| Crystal | Symmetry | Theory | Result |
|---|---|---|---|
| hexagonal Cu1 In5 Y3 | P6̄2m, No. 189 | r2SCAN | indium 5p occupation number per atom 2.3; mean energy of the filled indium 5p states measured from the Fermi level -2.79 eV |
| tetragonal In3 Ni12 V1 | P4/mmm, No. 123 | r2SCAN | Js 0.11 T; spin polarisation at the Fermi level -62 % |
| orthorhombic Cl4 Li2 V1 | Cmmm, No. 65 | r2SCAN+U | calculated smallest direct band-gap energy Eg,dir 3.39 eV |
| tetragonal Ga1 Te4 Zn2 | I4̄2m, No. 121 | r2SCAN+rVV10 | real part of the relative permittivity at 633 nm 5.3; absorptive part ε2 of the complex permittivity for 633 nm light 1.0 |